Simulation summary

| Compound | Space group | Method | ΔHf [eV/atom] |
|---|---|---|---|
| hexagonal CsCoBr₃ | P6₃/mmc | r²SCAN+rVV10 | -1.24 |
| Ni3GeS5 | P212121 | r²SCAN+rVV10 | -0.40 |
| Hf2GeO2 | P-1 | r²SCAN | -2.47 |
| monoclinic Cd₄AlPTe₄ | P2₁ | r²SCAN+rVV10 | -0.51 |